1. pristine ruthenium (0001) substrate, surface Ru atom (bonded to 9 Ru, and to N of the adsorbate; 0.1 Å above the adsorbate-free surface's top heavy atom) beside reacted N2O (split into N2 (on Ru) and O (on Ru)), coverage 0.99 per nm²: r2SCAN on r2SCAN+rVV10 geometries (remark: other products may be lower) net Bader charge of the ruthenium atom in the ground state 0.12 e, Q_Bader of Ru (final state, incl. core-hole charge) -0.16 e
2. clean RuAl(110), surface Ru atom (bonded to 6 Al and 4 Ru, and to 2 Cl of the adsorbate; 0.2 Å above the adsorbate-free surface's top heavy atom) beside reacted SOCl2 (split into OS (on Al and Ru) and 2 × Cl (on Al and Ru)), coverage 1.00 per nm²: r2SCAN on r2SCAN+rVV10 geometries (remark: other products may be lower) net Bader charge of the ruthenium atom in the ground state -1.19 e, Q_Bader of Ru (final state, incl. core-hole charge) -1.10 e
3. Ta2C (P-3m1), Ru migration by the vacancy mechanism, on Ta's site, paired with a vacancy of Ta: r²SCAN (remark: a structure wasn't relaxed in its final electronic state) Bader atomic charge of ruthenium in the transition-state configuration -0.79 e, local magnetic moment on Ru in the transition state 0.71 Bohr magnetons, transition-state relaxation volume -3.2 Å³, d_min(Ru-Ta) at the TS 2.44 Å, d_min(Ru-C) at the TS 3.00 Å
4. ruthenium interstitial in amorphous W4N, relaxed from the largest voids, mean over sites: r²SCAN (remark: a learned potential made the glass) Bader charge of Ru at rest -0.41 e, VB(Ru), relaxed site 15.4 Å³, magnetic moment of Ru at its equilibrium site 0.0 Bohr magnetons, distance from Ru to its nearest neighbor at rest 2.06 Å
5. hexagonal MoP (P-6m2), Ru at the Mo position (RuMo): r²SCAN partial charge on ruthenium from Bader analysis 0.07 e, magnetic moment on the Ru atom 0.0 Bohr magnetons, relaxation volume ΔV_rel -1.4 Å³, shortest Ru-P interatomic distance 2.46 Å, shortest Ru-Mo interatomic distance 3.14 Å